We ran PBE on the (100) surface of Pt2GeSi (Pmn2_1) (3.6 Å film) and found that its density of states within about 0.2 eV of the Fermi level is 0.485 states/eV per atom.
We ran PBE on a thin film exposing the (001) face of In (about 14 Å thick, with Al for the outermost In) and found that its density of states within about 0.2 eV of the Fermi level is 0.512 states/eV per atom.
When a thin film exposing the (100) face of MnP (about 8 Å thick, with Te for the outermost P) is calculated with LDA, the density of states within about 0.2 eV of the Fermi level is 0.867 states/eV per atom, the spin polarisation near the Fermi level is -21.70 % and the largest spin moment on one atom is 2.376 μB.
When the (010) surface of Ni2SiGe (Pmc2_1) (11.3 Å film) is calculated with r2SCAN, the density of states within about 0.2 eV of the Fermi level is 0.459 states/eV per atom.
When the (010) surface of IrPtSi2 (P2_1/m) (7.2 Å film) is calculated with LDA (VWN), the density of states within about 0.2 eV of the Fermi level is 0.428 states/eV per atom.
When the (111) surface of fluorite-type CoSi2 (15.5 Å film) is calculated with PBE, the density of states within about 0.2 eV of the Fermi level is 0.469 states/eV per atom.
When the (0001) surface of C40 NbSi2 (P6_222) (6.6 Å film) is calculated with LDA, the density of states within about 0.2 eV of the Fermi level is 0.911 states/eV per atom.
When the (110) surface of CuSn4 (Ccce) (11.1 Å film) is calculated with PBE, the density of states within about 0.2 eV of the Fermi level is 0.462 states/eV per atom.